BH3 on the (211) surface of rhodium precovered with 5.6 chlorine atoms per nm², supercell area of 1.07 nm²; optB88-vdW//rev-vdW-DF2 (remark: the same calculation in rev-vdW-DF2 missed its lab check on clean surfaces); E_ads (negative if bound) -1.56 eV; adsorption energy relative to that on the clean surface (positive = destabilized) 0.96 eV
adsorbed CH3CH2OH on Ru(0001) bearing 1.3 preadsorbed 1,5-cyclooctadiene (cod) molecules per nm², 1.59 nm² cell, cod: 1,5-cyclooctadiene; optB88-vdW//rev-vdW-DF2 (remark: the same calculation in rev-vdW-DF2 missed its lab check on clean surfaces); E_ads (negative if bound) -0.77 eV